{"formula": "Ag", "sg": "Fm-3m", "case": "Be on Ag's site at the coherent twin boundary on (111), relative to its site in the bulk", "xc": "RPBE on rescaled r²SCAN geometries (VASP)", "remark": "not checked against measurements", "site energy (0.0 Å from the fault's middle, in hexagonal stacking) [eV]": -0.010, "site energy (2.4 Å from the fault's middle, in cubic stacking) [eV]": 0.004}
{"formula": "isolated Rh adatom on clean β-Mo2N(001)", "xc": "rev-vdW-DF2", "distance to the nearest Mo atom (at its lowest site) [Å]": 2.62, "height above the clean surface's outermost atom (at its lowest site) [Å]": 1.39, "Bader charge (at its lowest site) [e]": -0.56, "magnitude of its Hirshfeld spin moment (at its lowest site) [μB]": 0.00}
{"formula": "4H-silicon carbide", "case": "complex of a boron-on-silicon substitution and a vanadium-on-silicon substitution, 4H polytype, charge -1, spin 1/2, on the hexagonal site of Si and the quasi-cubic site of Si, about C1 symmetry, nucleus: Si with 4 C at 1.85 to 1.89 Å, 3.11 Å from the atom with the most spin", "xc": "PBEsol on HSE06 geometries", "remark": "the isotropic part lacks core polarization", "isotropic ²⁹Si hyperfine coupling a [MHz]": -48.0, "axial ²⁹Si hyperfine coupling b (A∥ = a + 2b) [MHz]": -2.12}
{"formula": "indium zinc oxide (amorphous, 1 In per 1 Zn)", "case": "H atom (neighbours Zn at 1.54 Å (which has 3 O), In at 1.92 Å (4 O); nearest O at 2.29 and 2.55 Å) at an O vacancy with one H 3.6 Å away (charge -1; as H on metal; the missing O was bonded to 1 In and 3 Zn; the metals nearest to the vacant site are In at 2.0 Å, Zn at 2.1 Å, In at 2.4 Å, In at 2.6 Å and Zn at 3.1 Å)", "xc": "LAK on r²SCAN geometries", "remark": "such values missed their lab check, which had only other elements; a learned potential made the glass; it may ionize in a larger cell; metals trap two of the electrons, and in HSE06 such forms are almost never as stable as charge +1", "quadrupole coupling C_Q of ²H [MHz]": 0.074, "field-gradient asymmetry η": 0.47}
{"formula": "α-Al2O3", "sg": "R-3c", "case": "C on O's site next to Ga on Al's site, in its lowest form at each charge", "xc": "DD-r²SCAN", "remark": "the supercell may bias an open shell's anisotropy; not checked against measurements", "lowest principal value of the elastic dipole (positive if it expands the crystal) (charge -1, Fermi level at the valence band top) [eV]": 7.8, "middle principal value of the elastic dipole (positive if it expands the crystal) (charge -1, Fermi level at the valence band top) [eV]": 19.8, "highest principal value of the elastic dipole (positive if it expands the crystal) (charge -1, Fermi level at the valence band top) [eV]": 21.9}
{"formula": "elementary step MoCl4(ads) + H(ads) → MoCl3(ads) + HCl(ads) on the Si-terminated (110) surface of Mo5Si3", "xc": "r²SCAN+rVV10//rev-vdW-DF2", "remark": "this method puts whole depositions too far uphill; a bond is so stretched that an adsorbate may be little more than its pieces", "reaction energy (each species adsorbed separately) [eV]": 0.64}
{"formula": "gallium zinc oxide (amorphous, 1 Ga per 1 Zn)", "case": "Ga atom (bonded to 4 O at 1.79 to 1.88 Å), defect-free quenched configuration #7", "xc": "HSE06 on r²SCAN geometries", "remark": "such values missed their lab check; a learned potential made the glass", "quadrupole coupling C_Q of ⁷¹Ga [MHz]": -19.5}
{"formula": "amorphous In-Ga-Zn oxide (In:Ga:Zn = 3:2:1)", "case": "H atom (of a hydroxyl; nearest O at 0.969 and 2.05 Å; its O has Zn at 2.03 Å (which has 4 O), In at 2.23 Å (5 O), In at 2.24 Å (6 O)) at interstitial H (charge +1; as a hydroxyl; nearest metals Zn at 2.3 Å, In at 2.4 Å, In at 2.6 Å, In at 2.7 Å and In at 3.5 Å)", "xc": "r2SCAN meta-GGA", "remark": "such values missed their lab check, which had only other elements; a learned potential made the glass", "quadrupole coupling C_Q of ²H [MHz]": 0.284, "field-gradient asymmetry η": 0.02}
{"formula": "substitutional Re on the Ni site in amorphous Ni55W45", "case": "avg. over sites", "xc": "r2SCAN meta-GGA", "remark": "this method missed its lab check; a learned potential made the glass; only 1 site gave a value; sites were chosen for an easy hop of the host's atom", "activation energy of the vacancy hop relative to Ni's own (barrier difference less binding) [eV]": 0.01}
{"formula": "the aqueous cleavage of the Si-N bond of Si(NH2)(OH)2-N(SiH3)2 (a cluster model of silicon nitride) by two HF", "case": "3 further explicit waters, etchant at 1 mol/L, its parts already together, associative path", "xc": "r²SCAN-D4/SMD//B3LYP-D4", "remark": "this method missed its lab check", "Gibbs energy of the third intermediate relative to the separated reactants (adduct, 25 °C) [kJ/mol]": -44.8, "Gibbs energy of the fourth transition state relative to the separated reactants (3 H transfers, 25 °C) [kJ/mol]": -21.8, "Gibbs energy of the fourth intermediate relative to the separated reactants (adduct, 25 °C) [kJ/mol]": -58.3, "Gibbs energy of the fifth transition state relative to the separated reactants (Si-N breaks, 25 °C) [kJ/mol]": -46.4, "Gibbs energy of the product complex relative to the separated reactants (25 °C) [kJ/mol]": -95.9}
{"formula": "In-Ga-Zn oxide (amorphous, 3:1:1 metal atomic ratio)", "case": "O atom (bonded to 1 In and 2 Ga at 1.86 to 2.15 Å), defect-free quenched configuration #8", "xc": "HSE06 on r²SCAN geometries", "remark": "such values missed their lab check; a learned potential made the glass", "quadrupole coupling C_Q of ¹⁷O [MHz]": 5.30}
{"formula": "ferroelectric t-PbZr0.5Ti0.5O3(001) (P4mm) between (001)-oriented palladium plates with no voltage across them", "case": "16 cation planes thick, ending in (Zr,Ti)O2 below and PbO above, ordered alloy, fcc Pd strained to fit the film, single domain, polarized toward the top interface, at the interface that the polarization points away from", "xc": "r²SCAN+rVV10", "remark": "not checked against measurements", "areal density of contacts from the film's Ti to the electrode's Pd [per nm²]": 12.6, "shortest length of contacts from the film's Ti to the electrode's Pd [Å]": 3.15, "mean length of contacts from the film's Ti to the electrode's Pd [Å]": 3.15}
{"formula": "Ti (titanium)", "sg": "P6_3/mmc", "case": "brittle cleavage parallel to the (11-20) crystallographic plane, cleaved between atomic layers spaced 1.47 Å apart", "xc": "r²SCAN+rVV10 on r²SCAN geometries", "remark": "not checked against measurements; in r2SCAN the structure is unstable, or nearly so, even before it's strained; r2SCAN probably overstates the clean faces' magnetism", "peak traction (in rigid separation, estimated at r2SCAN's peak opening) [GPa]": 21.8}
{"formula": "the reaction SiH2Cl2* → SiHCl2* + H* on Ni-terminated δ-Ni2Si(100) (axes b < a < c) precovered with 2.9 PF3 per nm²", "case": "1.05 nm² cell", "xc": "harmonic transition-state theory on optB88-vdW//rev-vdW-DF2", "remark": "the same calculation in rev-vdW-DF2 missed its lab check on clean surfaces' barriers; the layer rearranges into a higher form than its reference, and a lower one may exist; it may split as it lands", "log10 of the forward rate constant in s⁻¹ (200 °C)": 12.8, "log10 of the forward rate constant in s⁻¹ (300 °C)": 12.9, "log10 of the forward rate constant in s⁻¹ (400 °C)": 13.0}
{"formula": "ordered In0.25Al0.75As", "sg": "P-43m", "case": "iron interstitial (Fe_i), alloy with an ordered atomic arrangement", "xc": "DD-RSH-CAM", "remark": "a lower state may be missing; this method missed its lab check", "highest stable charge [e]": 2, "lowest stable charge [e]": 0.00}
{"formula": "In-Ga-Zn oxide (amorphous, 3:1:2 metal atomic ratio)", "case": "O atom (bonded to 2 In and 2 Zn; 2.91 Å from the defect) at an O vacancy with one H 4.4 Å away (charge -1; as H on metal; the missing O was bonded to 3 In; the metals nearest to the vacant site are In at 1.5 Å, In at 2.2 Å, Ga at 2.5 Å, In at 2.7 Å and In at 3.5 Å)", "xc": "r2SCAN meta-GGA", "remark": "not checked against measurements; a learned potential made the glass; it may ionize in a larger cell; metals trap two of the electrons, and in HSE06 such forms are almost never as stable as charge +1; includes a lasting rearrangement of the glass; without the cell's charged background, about 0.2 eV higher per unit of positive charge; with the core hole its sign may differ", "initial-state O 1s binding-energy shift (relative to its element's mean in the defect-free film) [eV]": 0.06, "initial-state O 1s binding-energy shift (relative to the same atom without the defect) [eV]": -0.01}